With r²SCAN, we obtain for an O atom (bonded to 1 In and 2 Ga; 3.95 Å from the defect) at interstitial H (charge -1; as a hydroxyl; nearest metals Ga at 2.4 Å, Zn at 2.5 Å, Zn at 2.5 Å, Zn at 2.9 Å and Ga at 3.1 Å) in a-InGaZnO4 (low density, 5.53 g/cc) (remark: such values missed their lab check; a learned potential made the glass; it may ionize in a larger cell; metals trap two of the electrons, and in HSE06 such forms are almost never as stable as charge +1; includes a lasting rearrangement of the glass) a quadrupole coupling C_Q of ¹⁷O of 4.03 MHz and a field-gradient asymmetry η of 0.78.